{"formula": "bare (111) face of copper", "case": "RuO4 adsorbed on a full inhibitor layer of acetylacetone (enol) (bound by Hacac → C5H7O2* + ½ H2; 2.7 per nm²), less one molecule per cell,, 1.48 nm² cell", "xc": "optB88-vdW//r2SCAN+rVV10", "remark": "not checked against measurements; the inhibitors move aside, over an unknown barrier", "energy of molecular adsorption, with negative values meaning bound [eV]": -3.13}
{"formula": "amorphous HfO₂ surface bearing 6.7 OH groups per nm²", "case": "1,2,4-triazole adsorbed, 1.19 nm² cell", "xc": "ωB97M-V//r2SCAN+rVV10", "remark": "not checked against measurements; one patch of a glass that a learned potential made", "energy of molecular adsorption, with negative values meaning bound [eV]": -1.59}
{"formula": "hydroxylated m-ZrO₂(-111), bridging OH coverage 4.5 nm⁻²", "case": "HfCl4 adsorbed on a full inhibitor layer of bis(dimethylamino)dimethylsilane (bound by SiMe2(NMe2)2 + H* → SiC4H12N* + C2H7N; 2.3 per nm²), 1.33 nm² cell", "xc": "HSE06-D3(BJ)//r2SCAN+rVV10", "remark": "not checked against measurements; the reference layer relaxed to a lower form", "energy of molecular adsorption, with negative values meaning bound [eV]": -0.48}
{"formula": "bare (110) face of molybdenum", "case": "butylphosphonic acid adsorbed, 1.12 nm² cell", "xc": "rev-vdW-DF2//r2SCAN+rVV10", "remark": "this method missed its lab check on desorption", "energy of molecular adsorption, with negative values meaning bound [eV]": -1.75}
{"formula": "bare (110) face of tungsten", "case": "(cyclopentadienyl)tris(dimethylamido)hafnium adsorbed on a full inhibitor layer of pyrrole (bound by pyrrole → C4H4N* + ½ H2; 4.7 per nm²), 1.48 nm² cell", "xc": "optB88-vdW//r2SCAN+rVV10", "remark": "not checked against measurements", "energy of molecular adsorption, with negative values meaning bound [eV]": -1.26}
{"formula": "amorphous SiO₂ surface bearing 4.1 OH groups per nm²", "case": "tricarbonyl(1,3-cyclohexadiene)ruthenium adsorbed on a full inhibitor layer of trimethoxy(propyl)silane (bound by Si(nPr)(OMe)3 + H* → SiC5H13O2* + CH4O; 2.8 per nm²), 1.45 nm² cell", "xc": "r2SCAN+rVV10", "remark": "not checked against measurements; one patch of a glass that a learned potential made; the slab has a lower form", "energy of molecular adsorption, with negative values meaning bound [eV]": -0.60}
{"formula": "clean TiN(100)", "case": "bis(ethylbenzene)molybdenum adsorbed on a full inhibitor layer of acetylacetone (enol) (bound by Hacac → C5H7O2* + ½ H2; 3.4 per nm²), 1.78 nm² cell", "xc": "r2SCAN+rVV10", "remark": "not checked against measurements", "energy of molecular adsorption, with negative values meaning bound [eV]": -0.68}
{"formula": "model native oxide of Mo: a-MoO₃, 4.1 OH nm⁻²", "case": "HfCl4 adsorbed on a full inhibitor layer of butanethiol (bound by BuSH + OH* → C4H9S* + H2O; 4.1 per nm²), less one molecule per cell,, 1.46 nm² cell", "xc": "rev-vdW-DF2//r2SCAN+rVV10", "remark": "not checked against measurements; one patch of a glass that a learned potential made", "energy of molecular adsorption, with negative values meaning bound [eV]": -1.12}
{"formula": "amorphous Si₃N₄ with 4.3 NH₂ and 4.3 NH per 100 Å² of surface", "case": "H2O adsorbed on a full inhibitor layer of benzenethiol (bound by PhSH + NH2* → C6H5S* + NH3; 3.4 per nm²), 1.16 nm² cell", "xc": "rev-vdW-DF2//r2SCAN+rVV10", "remark": "r2SCAN+rVV10 missed its lab check on layers' densities and losses; one patch of a glass that a learned potential made; the slab has a lower form", "energy of molecular adsorption, with negative values meaning bound [eV]": -0.29}
{"formula": "amorphous Al₂O₃ surface bearing 7.2 OH groups per nm²", "case": "Mo(CO)6 adsorbed on a full inhibitor layer of CF3COOH (bound by CF3COOH + OH* → C2O2F3* + H2O; 3.6 per nm²), 1.11 nm² cell", "xc": "r2SCAN+rVV10", "remark": "not checked against measurements; one patch of a glass that a learned potential made; the slab has a lower form", "energy of molecular adsorption, with negative values meaning bound [eV]": -0.63}
{"formula": "Si(110) slab with one H adsorbed on each Si atom of the top layer", "case": "SiH3Cl adsorbed, 1.25 nm² cell", "xc": "ωB97M-V//r2SCAN+rVV10", "remark": "not checked against measurements", "energy of molecular adsorption, with negative values meaning bound [eV]": -0.27}
{"formula": "bare (0001) face of cobalt", "case": "tetrakis(dimethylamido)zirconium adsorbed, 0.84 nm² cell", "xc": "optB88-vdW//r2SCAN+rVV10", "remark": "not checked against measurements; crowded by its periodic images", "energy of molecular adsorption, with negative values meaning bound [eV]": -2.58}